{"formula": "oxygen vacancy in 1:2:1 amorphous In-Ga-Zn oxide (In:Ga:Zn cation ratio)", "case": "N = 171 atoms, sample 5", "xc": "HSE06 (relaxed in HSE06) + transition-state theory with r2SCAN prefactors", "remark": "a learned potential made the glass; not checked against measurements; corrected for the glass's own relaxation", "log10 of the defect's diffusivity in cm²/s (at 100 °C, Fermi level at the conduction band minimum, with trapping at charge 0)": -30.2, "log10 of the defect's diffusivity in cm²/s (at 200 °C, Fermi level at the conduction band minimum, with trapping at charge 0)": -23.9, "log10 of the defect's diffusivity in cm²/s (at 300 °C, Fermi level at the conduction band minimum, with trapping at charge 0)": -19.8, "log10 of the defect's diffusivity in cm²/s (at 400 °C, Fermi level at the conduction band minimum, with trapping at charge 0)": -16.9}
{"formula": "V_O in amorphous In-Ga-O (In:Ga = 1:2 at. ratio)", "case": "N = 180 atoms, sample 7", "xc": "HSE06 (relaxed in HSE06) + transition-state theory with r2SCAN prefactors", "remark": "a learned potential made the glass; not checked against measurements", "log10 of the defect's diffusivity in cm²/s (at 100 °C, Fermi level at the conduction band minimum, with trapping at charge 0)": -27.6, "log10 of the defect's diffusivity in cm²/s (at 200 °C, Fermi level at the conduction band minimum, with trapping at charge 0)": -21.9, "log10 of the defect's diffusivity in cm²/s (at 300 °C, Fermi level at the conduction band minimum, with trapping at charge 0)": -18.2, "log10 of the defect's diffusivity in cm²/s (at 400 °C, Fermi level at the conduction band minimum, with trapping at charge 0)": -15.6}
{"formula": "V_O in amorphous Ga-Zn-O (Ga:Zn = 1:2 at. ratio)", "case": "N = 156 atoms, sample 3", "xc": "HSE06 (relaxed in HSE06) + transition-state theory with r2SCAN prefactors", "remark": "a learned potential made the glass; not checked against measurements; corrected for the glass's own relaxation", "log10 of the defect's diffusivity in cm²/s (charge +2, at 100 °C)": -18.3, "log10 of the defect's diffusivity in cm²/s (charge +2, at 200 °C)": -14.7, "log10 of the defect's diffusivity in cm²/s (charge +2, at 300 °C)": -12.3, "log10 of the defect's diffusivity in cm²/s (charge +2, at 400 °C)": -10.7}
{"formula": "oxygen vacancy in low-density amorphous InGaZnO₄ (4.75 g/cm³)", "case": "N = 168 atoms, sample 7", "xc": "HISS + transition-state theory with r2SCAN prefactors", "remark": "a learned potential made the glass; not checked against measurements", "log10 of the defect's diffusivity in cm²/s (at 100 °C, Fermi level at the conduction band minimum, with trapping at charge 0)": -40.3, "log10 of the defect's diffusivity in cm²/s (at 200 °C, Fermi level at the conduction band minimum, with trapping at charge 0)": -32.4, "log10 of the defect's diffusivity in cm²/s (at 300 °C, Fermi level at the conduction band minimum, with trapping at charge 0)": -27.3, "log10 of the defect's diffusivity in cm²/s (at 400 °C, Fermi level at the conduction band minimum, with trapping at charge 0)": -23.7}
{"formula": "an O vacancy in amorphous In-Ga-Zn oxide (In:Ga:Zn = 1:3:6)", "case": "mean over samples", "xc": "HISS + transition-state theory with r2SCAN prefactors", "remark": "a learned potential made the glass; not checked against measurements", "log10 of the defect's diffusivity in cm²/s (at 100 °C, Fermi level at the conduction band minimum, with trapping at charge 0)": -32.6, "log10 of the defect's diffusivity in cm²/s (at 200 °C, Fermi level at the conduction band minimum, with trapping at charge 0)": -25.9, "log10 of the defect's diffusivity in cm²/s (at 300 °C, Fermi level at the conduction band minimum, with trapping at charge 0)": -21.5, "log10 of the defect's diffusivity in cm²/s (at 400 °C, Fermi level at the conduction band minimum, with trapping at charge 0)": -18.4}
{"formula": "oxygen vacancy in 1:1:4 amorphous In-Ga-Zn oxide (In:Ga:Zn cation ratio)", "case": "N = 156 atoms, sample 6", "xc": "HSE06 + transition-state theory with r2SCAN prefactors", "remark": "a learned potential made the glass; not checked against measurements; corrected for the glass's own relaxation", "log10 of the defect's diffusivity in cm²/s (at 100 °C, Fermi level at the conduction band minimum, with trapping at charge 0)": -24.9, "log10 of the defect's diffusivity in cm²/s (at 200 °C, Fermi level at the conduction band minimum, with trapping at charge 0)": -20.0, "log10 of the defect's diffusivity in cm²/s (at 300 °C, Fermi level at the conduction band minimum, with trapping at charge 0)": -16.8, "log10 of the defect's diffusivity in cm²/s (at 400 °C, Fermi level at the conduction band minimum, with trapping at charge 0)": -14.5}
{"formula": "an O vacancy in amorphous In-Ga oxide (In:Ga = 1:1)", "case": "180-atom sample no. 1", "xc": "HSE06 + transition-state theory with r2SCAN prefactors", "remark": "a learned potential made the glass; not checked against measurements", "log10 of the defect's diffusivity in cm²/s (charge +2, at 100 °C)": -21.4, "log10 of the defect's diffusivity in cm²/s (charge +2, at 200 °C)": -17.2, "log10 of the defect's diffusivity in cm²/s (charge +2, at 300 °C)": -14.5, "log10 of the defect's diffusivity in cm²/s (charge +2, at 400 °C)": -12.6}
{"formula": "oxygen vacancy in 3:2:1 amorphous In-Ga-Zn oxide (In:Ga:Zn cation ratio)", "case": "sample-averaged value", "xc": "r2SCAN + transition-state theory", "remark": "a learned potential made the glass; not checked against measurements", "log10 of the defect's diffusivity in cm²/s (at 100 °C, Fermi level at the conduction band minimum, with trapping at charge 0)": -17.9, "log10 of the defect's diffusivity in cm²/s (at 200 °C, Fermi level at the conduction band minimum, with trapping at charge 0)": -14.4, "log10 of the defect's diffusivity in cm²/s (at 300 °C, Fermi level at the conduction band minimum, with trapping at charge 0)": -12.2, "log10 of the defect's diffusivity in cm²/s (at 400 °C, Fermi level at the conduction band minimum, with trapping at charge 0)": -10.6}
{"formula": "oxygen vacancy in 3:1:2 amorphous In-Ga-Zn oxide (In:Ga:Zn cation ratio)", "case": "sample-averaged value", "xc": "DD-PBE0 + transition-state theory with r2SCAN prefactors", "remark": "a learned potential made the glass; not checked against measurements", "log10 of the defect's diffusivity in cm²/s (at 100 °C, Fermi level at the conduction band minimum, with trapping at charge 0)": -21.3, "log10 of the defect's diffusivity in cm²/s (at 200 °C, Fermi level at the conduction band minimum, with trapping at charge 0)": -17.0, "log10 of the defect's diffusivity in cm²/s (at 300 °C, Fermi level at the conduction band minimum, with trapping at charge 0)": -14.3, "log10 of the defect's diffusivity in cm²/s (at 400 °C, Fermi level at the conduction band minimum, with trapping at charge 0)": -12.3}
{"formula": "oxygen vacancy in 2:1:1 amorphous In-Ga-Zn oxide (In:Ga:Zn cation ratio)", "case": "N = 171 atoms, sample 6", "xc": "r2SCAN + transition-state theory", "remark": "a learned potential made the glass; not checked against measurements", "log10 of the defect's diffusivity in cm²/s (charge +2, at 100 °C)": -16.7, "log10 of the defect's diffusivity in cm²/s (charge +2, at 200 °C)": -13.7, "log10 of the defect's diffusivity in cm²/s (charge +2, at 300 °C)": -11.8, "log10 of the defect's diffusivity in cm²/s (charge +2, at 400 °C)": -10.4}
{"formula": "oxygen vacancy in 4:2:3 amorphous In-Ga-Zn oxide (In:Ga:Zn cation ratio)", "case": "N = 168 atoms, sample 1", "xc": "r2SCAN + transition-state theory", "remark": "a learned potential made the glass; not checked against measurements", "log10 of the defect's diffusivity in cm²/s (at 400 °C, Fermi level at the conduction band minimum, with trapping at charge 0)": -11.7}
{"formula": "oxygen vacancy in 1:4:1 amorphous In-Ga-Zn oxide (In:Ga:Zn cation ratio)", "case": "N = 174 atoms, sample 5", "xc": "DD-PBE0 + transition-state theory with r2SCAN prefactors", "remark": "a learned potential made the glass; not checked against measurements; the highest saddle's energy is only estimated", "log10 of the defect's diffusivity in cm²/s (at 100 °C, Fermi level at the conduction band minimum, with trapping at charge 0)": -40.3, "log10 of the defect's diffusivity in cm²/s (at 200 °C, Fermi level at the conduction band minimum, with trapping at charge 0)": -31.8, "log10 of the defect's diffusivity in cm²/s (at 300 °C, Fermi level at the conduction band minimum, with trapping at charge 0)": -26.3, "log10 of the defect's diffusivity in cm²/s (at 400 °C, Fermi level at the conduction band minimum, with trapping at charge 0)": -22.4}
{"formula": "an O vacancy in amorphous In-Ga-Zn oxide (In:Ga:Zn = 1:3:2)", "case": "168-atom sample no. 6", "xc": "DD-PBE0 + transition-state theory with r2SCAN prefactors", "remark": "a learned potential made the glass; not checked against measurements", "log10 of the defect's diffusivity in cm²/s (charge +2, at 100 °C)": -26.4, "log10 of the defect's diffusivity in cm²/s (charge +2, at 200 °C)": -21.5, "log10 of the defect's diffusivity in cm²/s (charge +2, at 300 °C)": -18.2, "log10 of the defect's diffusivity in cm²/s (charge +2, at 400 °C)": -15.9}
{"formula": "interstitial hydrogen in amorphous indium gallium zinc oxide (In:Ga:Zn = 10:1:1)", "case": "N = 177 atoms, sample 1", "xc": "HISS + transition-state theory with r2SCAN prefactors", "remark": "a learned potential made the glass; the activation energy is too high, to judge by measurements; the highest saddle's energy is only estimated", "log10 of the defect's diffusivity in cm²/s (charge +1, at 100 °C)": -24.6, "log10 of the defect's diffusivity in cm²/s (charge +1, at 200 °C)": -19.7, "log10 of the defect's diffusivity in cm²/s (charge +1, at 300 °C)": -16.4, "log10 of the defect's diffusivity in cm²/s (charge +1, at 400 °C)": -14.1}
{"formula": "an O vacancy in amorphous In-Zn oxide (In:Zn = 1:3)", "case": "153-atom sample no. 4", "xc": "HSE06 (relaxed in HSE06) + transition-state theory with r2SCAN prefactors", "remark": "a learned potential made the glass; not checked against measurements", "log10 of the defect's diffusivity in cm²/s (charge +2, at 100 °C)": -17.9, "log10 of the defect's diffusivity in cm²/s (charge +2, at 200 °C)": -14.7, "log10 of the defect's diffusivity in cm²/s (charge +2, at 300 °C)": -12.7, "log10 of the defect's diffusivity in cm²/s (charge +2, at 400 °C)": -11.3}
{"formula": "H at an interstitial site in amorphous Ga-Zn oxide (Ga:Zn = 1:5 at. ratio)", "case": "sample-averaged value", "xc": "HSE06 + transition-state theory with r2SCAN prefactors", "remark": "a learned potential made the glass; the activation energy is too high, to judge by measurements", "log10 of the defect's diffusivity in cm²/s (at 100 °C, Fermi level at the conduction band minimum, with trapping at charge -1)": -18.0, "log10 of the defect's diffusivity in cm²/s (at 200 °C, Fermi level at the conduction band minimum, with trapping at charge -1)": -14.4, "log10 of the defect's diffusivity in cm²/s (at 300 °C, Fermi level at the conduction band minimum, with trapping at charge -1)": -12.1, "log10 of the defect's diffusivity in cm²/s (at 400 °C, Fermi level at the conduction band minimum, with trapping at charge -1)": -10.5}